Formula; System; Functional; Si(central)–Si(leaving) Wiberg index; IAO partial charge of the central Si [e]; q_IAO(leaving Si) [e]
second transition state in the aqueous cleavage of the Si-Si bond of Si(OH)3-SiH3 (a cluster model of silicon) by NH3; "3 further explicit waters, etchant at 1 mol/L, associative path; at this point: Si-Si breaks"; ωB97M-V/SMD//B3LYP-D4; 0.20; 1.86; -0.26